Computed values

| compound | symmetry | case | method | result |
|---|---|---|---|---|
| Ga₂Ag₂STe₃ | C2 | pressurized to 3 GPa | HSE06 | lowest optical phonon at the zone centre (negative if imaginary) 24.10 cm⁻¹ |
| SnTiS₂Se₂ | P3̄m1 | pressurized to 6 GPa | HSE06+D3(BJ) | lowest optical phonon at the zone centre (negative if imaginary) 53.62 cm⁻¹ |
| Al₃B₂As₅ | Imm2 | ε_biax = -3% in the (100) plane | r²SCAN | lowest optical phonon at the zone centre (negative if imaginary) 79.12 cm⁻¹ |
| LaInF6 | Fm-3m | +2% biaxial strain in the (001) plane | r²SCAN | lowest optical phonon at the zone centre (negative if imaginary) 50.93 cm⁻¹; mean electronic relative permittivity 1.950; long-wavelength refractive index (mean over directions) 1.396; birefringence (extraordinary less ordinary index) -0.001 |
| InScY₂N₄ | P4mm | - | PET-MAD-S 1.6 (machine-learned potential) | lowest optical phonon at the zone centre (negative if imaginary) 103.0 cm⁻¹ |
| Cu₂Hf | P6/mmm | - | SG4 | lowest optical phonon at the zone centre (negative if imaginary) 115.7 cm⁻¹ |
| RbCs₃Te₂ | P4̄m2 | pressurized to 0.5 GPa | GGA-PBEsol | lowest optical phonon at the zone centre (negative if imaginary) 38.39 cm⁻¹; mean electronic relative permittivity 3.681; long-wavelength refractive index (mean over directions) 1.919; birefringence (extraordinary less ordinary index) 0.001 |
| LiI (lithium iodide) | P3̄m1 | uniaxial strain ∥ [11̄00]: -1% | rVV10 | lowest optical phonon at the zone centre (negative if imaginary) 45.19 cm⁻¹ |